DFT results

DFT (r2SCAN) predicts that CoMnLaC2 [I-4m2] has an average interband dielectric loss factor ε″ over the 800–2500 nm band of 35. DFT (r2SCAN) predicts that SnAl3Ga2Sr5 [P-6m2] has an average interband dielectric loss factor ε″ over the 800–2500 nm band of 21. DFT (r2SCAN) gives RuMnYC2 [I-4m2] an average interband dielectric loss factor ε″ over the 800–2500 nm band of 23. DFT (r2SCAN) gives PdNiLaSbAs [P4/nmm] an average interband dielectric loss factor ε″ over the 800–2500 nm band of 32. DFT (r2SCAN) predicts that CoTaAs [P-62m] has an average interband dielectric loss factor ε″ over the 800–2500 nm band of 34. DFT (r2SCAN) gives Er3Cu4Ge4 [Immm] an average interband dielectric loss factor ε″ over the 800–2500 nm band of 18. DFT (r2SCAN) gives Ga4CuRu3 [Pmmm] an average interband dielectric loss factor ε″ over the 800–2500 nm band of 24. DFT (r2SCAN) predicts that Pd5Zn3 [Pbam] has an average interband dielectric loss factor ε″ over the 800–2500 nm band of 50. DFT (r2SCAN) predicts that ZnCuZrMg [F-43m] has an average interband dielectric loss factor ε″ over the 800–2500 nm band of 20. DFT (r2SCAN) gives Sn3Mg4Sr2Ge [P-4m2] an average interband dielectric loss factor ε″ over the 800–2500 nm band of 8.0. DFT (r2SCAN) gives Al12Rh4Sr3 [P6_3/mmc] an average interband dielectric loss factor ε″ over the 800–2500 nm band of 32. DFT (r2SCAN) gives ScRuIr2B [P4/mmm] an average interband dielectric loss factor ε″ over the 800–2500 nm band of 17. DFT (r2SCAN) gives PdNiY [Imma] an average interband dielectric loss factor ε″ over the 800–2500 nm band of 46. DFT (r2SCAN) predicts that V2Ru [I4/mmm] has an average interband dielectric loss factor ε″ over the 800–2500 nm band of 34. DFT (r2SCAN) gives CuMgSi [Imm2] an average interband dielectric loss factor ε″ over the 800–2500 nm band of 15. DFT (r2SCAN) gives Zr3C2N [I4/mmm] an average interband dielectric loss factor ε″ over the 800–2500 nm band of 6.7. DFT (r2SCAN) gives Ta2TiHfB4 [Pmm2] an average interband dielectric loss factor ε″ over the 800–2500 nm band of 24. DFT (r2SCAN) gives SnNi2LaSb [P4/nmm] an average interband dielectric loss factor ε″ over the 800–2500 nm band of 21. DFT (r2SCAN) predicts that Au6Cu5Ge [Cmmm] has an average interband dielectric loss factor ε″ over the 800–2500 nm band of 43. DFT (r2SCAN) gives Mo2YGe2C [P4/mmm] an average interband dielectric loss factor ε″ over the 800–2500 nm band of 28. DFT (r2SCAN) gives La4IrSn2 [C2/m] an average interband dielectric loss factor ε″ over the 800–2500 nm band of 24. DFT (r2SCAN) predicts that Co2ZrSc [P4/mmm] has an average interband dielectric loss factor ε″ over the 800–2500 nm band of 9.1. DFT (r2SCAN) predicts that Sc2NiN2 [I4/mmm] has an average interband dielectric loss factor ε″ over the 800–2500 nm band of 25. DFT (r2SCAN) gives Sn4PtPd15 [P4/mmm] an average interband dielectric loss factor ε″ over the 800–2500 nm band of 58. DFT (r2SCAN) predicts that Ga5Rh6Hf [Cmmm] has an average interband dielectric loss factor ε″ over the 800–2500 nm band of 24. DFT (r2SCAN) predicts that TaTi5C5 [C2/m] has an average interband dielectric loss factor ε″ over the 800–2500 nm band of 27. DFT (r2SCAN) predicts that AuPd6As [C2/m] has an average interband dielectric loss factor ε″ over the 800–2500 nm band of 43. DFT (r2SCAN) predicts that WV5Si2 [P-4m2] has an average interband dielectric loss factor ε″ over the 800–2500 nm band of 49. DFT (r2SCAN) gives ZrCuIn2 [P4/mmm] an average interband dielectric loss factor ε″ over the 800–2500 nm band of 19. DFT (r2SCAN) gives Rh4NiNb4 [I4/mmm] an average interband dielectric loss factor ε″ over the 800–2500 nm band of 49. DFT (r2SCAN) predicts that Co3ZrSi2 [P6/mmm] has an average interband dielectric loss factor ε″ over the 800–2500 nm band of 29. r2SCAN+rVV10 gives BiIn2Te [Cmcm] an average interband dielectric loss factor ε″ over the 800–2500 nm band of 23.